{"compound": "Nb2Se3S", "system": "sheet, +2.25% biaxial strain in its plane", "method": "PBE", "D(E) averaged from about 0.2 eV below to about 0.2 eV above EF [states/eV per atom]": 0.867, "E(ε) − E(0) [meV/atom]": 12.39, "mean in-plane 2D stress (positive = tensile) [N/m]": 2.527}
{"compound": "AuCdSb", "space_group": "F-43m", "method": "r²SCAN+D3(BJ)", "D(E) averaged from about 0.2 eV below to about 0.2 eV above EF [states/eV per atom]": 0.266, "avg. Fermi velocity vF [10⁵ m/s]": 9.078}
{"compound": "SnReTe4", "space_group": "P-6m2", "method": "rSCAN", "D(E) averaged from about 0.2 eV below to about 0.2 eV above EF [states/eV per atom]": 0.654}
{"compound": "ZrTa3Si4", "space_group": "Pmm2", "method": "PBEsol", "D(E) averaged from about 0.2 eV below to about 0.2 eV above EF [states/eV per atom]": 0.443}
{"compound": "Fe5Co2", "space_group": "Fmmm", "system": "(001)-plane biaxial strain: -2.4%", "method": "PBE", "D(E) averaged from about 0.2 eV below to about 0.2 eV above EF [states/eV per atom]": 0.859, "DOS spin polarization near EF [%]": -8.39, "largest atomic spin magnetic moment [μ_B]": 2.578, "E(ε) − E(0) [meV/atom]": 15.71, "mean in-plane stress σ∥ (positive = tensile) [GPa]": -9.651}
{"compound": "PbCdH4", "space_group": "P4/mmm", "system": "at a pressure of 2 GPa", "method": "PBEsol", "D(E) averaged from about 0.2 eV below to about 0.2 eV above EF [states/eV per atom]": 0.127}
{"compound": "cubic perovskite BaNbO3", "system": "(001)-plane biaxial strain: -2%", "method": "PBE", "D(E) averaged from about 0.2 eV below to about 0.2 eV above EF [states/eV per atom]": 0.246, "E(ε) − E(0) [meV/atom]": 13.49, "mean in-plane stress σ∥ (positive = tensile) [GPa]": -8.096}
{"compound": "TaAs2", "space_group": "I4/mmm", "method": "LDA", "D(E) averaged from about 0.2 eV below to about 0.2 eV above EF [states/eV per atom]": 0.441, "avg. Fermi velocity vF [10⁵ m/s]": 8.983}
{"compound": "Ga2AsSb", "space_group": "R3m", "system": "+1.5% uniaxial strain along [0001]", "method": "PBEsol", "D(E) averaged from about 0.2 eV below to about 0.2 eV above EF [states/eV per atom]": 0.033, "E(ε) − E(0) [meV/atom]": 1.925, "stress along the uniaxial loading direction (positive for tension) [GPa]": 1.600}
{"compound": "SrTaZn4Sb4", "space_group": "P2/m", "method": "r2SCAN", "D(E) averaged from about 0.2 eV below to about 0.2 eV above EF [states/eV per atom]": 0.369}
{"compound": "Pt3PdSi4", "space_group": "Pm", "system": "(010)-plane biaxial strain: +2.25%", "method": "PBE", "D(E) averaged from about 0.2 eV below to about 0.2 eV above EF [states/eV per atom]": 0.251, "E(ε) − E(0) [meV/atom]": 8.868, "mean in-plane stress σ∥ (positive = tensile) [GPa]": 3.953}
{"compound": "Ge2SbGaTe5", "space_group": "P3m1", "system": "(0001)-plane biaxial strain: +3%", "method": "LDA", "remark": "doubtful", "D(E) averaged from about 0.2 eV below to about 0.2 eV above EF [states/eV per atom]": 0.185}
{"compound": "Ca2LaCP", "space_group": "P4mm", "system": "at a pressure of 6 GPa", "method": "PBEsol", "D(E) averaged from about 0.2 eV below to about 0.2 eV above EF [states/eV per atom]": 0.349}
{"compound": "CoPdGe", "space_group": "P-62m", "method": "LDA", "D(E) averaged from about 0.2 eV below to about 0.2 eV above EF [states/eV per atom]": 1.036, "DOS spin polarization near EF [%]": -42.36, "largest atomic spin magnetic moment [μ_B]": 0.499}
{"compound": "InBP2", "space_group": "R3m", "system": "+3% biaxial strain in (10-10), no Poisson relaxation", "method": "PBE", "D(E) averaged from about 0.2 eV below to about 0.2 eV above EF [states/eV per atom]": 0.051, "E(ε) − E(0) [meV/atom]": 20.89, "mean in-plane stress σ∥ (positive = tensile) [GPa]": 5.697}
{"compound": "Hf3Ge2", "space_group": "P4/mbm", "method": "PBE", "D(E) averaged from about 0.2 eV below to about 0.2 eV above EF [states/eV per atom]": 0.696}